* tetragonal Ta$_3$In in P4/mmm: r2SCAN+rVV10 magnetic moment 0.0 μB per atom